{"formula": "HfTaGe", "sg": "Pnma", "xc": "r2SCAN meta-GGA", "modulus of rigidity (G) [GPa]": 99, "modulus of elasticity [GPa]": 250}
{"formula": "CdAsP", "sg": "P43212", "xc": "r2SCAN meta-GGA", "modulus of rigidity (G) [GPa]": 26, "modulus of elasticity [GPa]": 67}
{"formula": "Hf5IrAl2", "sg": "I4/mcm", "xc": "r2SCAN meta-GGA", "modulus of rigidity (G) [GPa]": 47, "modulus of elasticity [GPa]": 124}
{"formula": "NaCrO(AsO4)", "sg": "C2/c", "xc": "r2SCAN meta-GGA", "modulus of rigidity (G) [GPa]": 57, "modulus of elasticity [GPa]": 145}
{"formula": "Gd3FeO6", "sg": "Cmc21", "xc": "r²SCAN+U", "modulus of rigidity (G) [GPa]": 60, "modulus of elasticity [GPa]": 159}
{"formula": "X1-gadolinium oxyorthosilicate", "xc": "r2SCAN meta-GGA", "modulus of rigidity (G) [GPa]": 58, "modulus of elasticity [GPa]": 152}
{"formula": "GdMg2Sn", "sg": "I4/mmm", "xc": "r2SCAN meta-GGA", "modulus of rigidity (G) [GPa]": 20, "modulus of elasticity [GPa]": 53}
{"formula": "Sr3OTe2", "sg": "C2/c", "xc": "r2SCAN meta-GGA", "modulus of rigidity (G) [GPa]": 21, "modulus of elasticity [GPa]": 52}
{"formula": "K2SnSe2", "sg": "P21/c", "xc": "r²SCAN+rVV10", "modulus of rigidity (G) [GPa]": 7, "modulus of elasticity [GPa]": 19}
{"formula": "Y3Ga5", "sg": "Pnma", "xc": "r²SCAN+rVV10", "modulus of rigidity (G) [GPa]": 42, "modulus of elasticity [GPa]": 107}
{"formula": "SrCa3Mg4Si8O24", "sg": "P2", "xc": "r2SCAN meta-GGA", "modulus of rigidity (G) [GPa]": 74, "modulus of elasticity [GPa]": 183}
{"formula": "Zn3GaO3N", "sg": "P3m1", "xc": "r2SCAN meta-GGA", "modulus of rigidity (G) [GPa]": 57, "modulus of elasticity [GPa]": 152}
{"formula": "ZrNi4Pd", "sg": "F-43m", "xc": "r2SCAN meta-GGA", "modulus of rigidity (G) [GPa]": 97, "modulus of elasticity [GPa]": 250}
{"formula": "Y7Cu16RhO32", "sg": "C2", "xc": "r²SCAN+U", "modulus of rigidity (G) [GPa]": 67, "modulus of elasticity [GPa]": 179}
{"formula": "HfTiCN", "sg": "R3m", "xc": "r²SCAN+rVV10", "modulus of rigidity (G) [GPa]": 200, "modulus of elasticity [GPa]": 480}
{"formula": "cobalt titanate", "sg": "R32", "xc": "r2SCAN meta-GGA", "modulus of rigidity (G) [GPa]": 44, "modulus of elasticity [GPa]": 124}
{"formula": "Ba4AgAuO6", "sg": "Cmcm", "xc": "r2SCAN meta-GGA", "modulus of rigidity (G) [GPa]": 36, "modulus of elasticity [GPa]": 93}
{"formula": "CoMn(PO4)2", "sg": "P21/m", "xc": "r²SCAN+U", "modulus of rigidity (G) [GPa]": 48, "modulus of elasticity [GPa]": 116}
{"formula": "LiNi2S2", "sg": "P-3m1", "xc": "r2SCAN meta-GGA", "modulus of rigidity (G) [GPa]": 28, "modulus of elasticity [GPa]": 74}
{"formula": "Li2ZnGe3", "sg": "P3m1", "xc": "r2SCAN meta-GGA", "modulus of rigidity (G) [GPa]": 33, "modulus of elasticity [GPa]": 83}
{"formula": "wolframite-type nickel tungstate", "xc": "r²SCAN+U", "modulus of rigidity (G) [GPa]": 75, "modulus of elasticity [GPa]": 196}
{"formula": "Y3MgN", "sg": "Pm-3m", "xc": "r2SCAN meta-GGA", "modulus of rigidity (G) [GPa]": 53, "modulus of elasticity [GPa]": 129}
{"formula": "strontium thioaluminate", "sg": "Cccm", "xc": "r2SCAN meta-GGA", "modulus of rigidity (G) [GPa]": 25, "modulus of elasticity [GPa]": 63}
{"formula": "Hg24Cd7MoSe32", "sg": "Cm", "xc": "r²SCAN+rVV10", "modulus of rigidity (G) [GPa]": 11, "modulus of elasticity [GPa]": 29}